## lithium-doped HfO₂ in the polar Pca2_1 phase, Li on 6.25% of cation sites with compensating V_O on 4.69% of O sites, zero stress, single Hf₃₀Li₂O₆₁ SQS, single domain, axis 1 ∥ long axis, axis 3 ∥ P (fluorite reference)
DFT (LDA) results
remark: not checked against measurements
C11: 328 GPa
C22: 387 GPa
C33: 399 GPa
C23: 135 GPa
C13: 112 GPa
C12: 141 GPa

## wurtzite-structure ZnS with 33.3% of its cation sites occupied by Cd, no applied stress, one SQS realization with cell contents Zn₃₂Cd₁₆S₄₈, uniformly poled (one domain)
DFT-HSE06 results
remark: not checked against measurements
C11: 107 GPa
C12: 53 GPa
C13: 43 GPa
C33: 122 GPa
C44: 24 GPa

## wurtzite ZnO with Ce on 4.17% of the cation sites and compensating vacancies on 4.17% of the cation sites, stress-free, one quasi-random Zn44Ce2O48 cell, single domain
DFT-r2SCAN results
remark: not checked against measurements
C11: 191 GPa
C12: 113 GPa
C13: 102 GPa
C33: 211 GPa
C44: 37 GPa

## wurtzite-structure AlN with 8.33% of its cation sites occupied by Fe, no applied stress, one SQS realization with cell contents Al₄₄Fe₄N₄₈, uniformly poled (one domain)
DFT-PBEsol results
remark: not checked against measurements; the gap is narrow, which makes responses unsure
C11: 362 GPa
C12: 137 GPa
C13: 113 GPa
C33: 341 GPa
C44: 104 GPa

## polar orthorhombic ZrO₂ with Sn substituting for 6.25% of the cations, Zr₃₀Sn₂O₆₄ SQS (one configuration), (001) film, in-plane strain 0% biaxial, single domain, long axis labelled 1, polarization axis labelled 3 with its sense taken from the fluorite parent
r2SCAN+rVV10 results
remark: not checked against measurements
C11: 332 GPa
C22: 379 GPa
C33: 366 GPa
C23: 118 GPa
C13: 87 GPa
C12: 127 GPa

## terbium-doped HfO₂ in the polar Pca2_1 phase, Tb on 6.25% of cation sites with compensating V_O on 1.56% of O sites, zero stress, single Hf₃₀Tb₂O₆₃ SQS, single domain, axis 1 ∥ long axis, axis 3 ∥ P (fluorite reference)
DFT (LDA) results
remark: not checked against measurements
C11: 405 GPa
C22: 397 GPa
C33: 387 GPa
C23: 135 GPa
C13: 133 GPa
C12: 166 GPa

## charge-compensated Al/Gd co-doped polar orthorhombic Hf₀.₅Zr₀.₅O₂ (Pca2_1) with Al on 3.12% and Gd on 3.12% of cation sites and vacancies on 1.56% of O sites, zero stress, single Hf₁₅Zr₁₅AlGdO₆₃ SQS, single domain, axis 1 ∥ long axis, axis 3 ∥ P (fluorite reference)
DFT-r2SCAN results
remark: not checked against measurements
C11: 324 GPa
C22: 385 GPa
C33: 386 GPa
C23: 128 GPa
C13: 97 GPa
C12: 128 GPa